Computed values

crystal, space group, case, theory, result
1T-TiS2, -, "N-on-S substitution (NS), under +1.5% of biaxial strain in the (0001) plane, 1 in 18", PBE+D3(BJ), substitution energy 1.2 eV
GaAl3N4, #215, "neutral Al-site vacancy (VAl), 32-atom cell", DFT (PBE), total magnetization of the cell 3 Bohr magnetons; highest spin moment of any atom 0.628 Bohr magnetons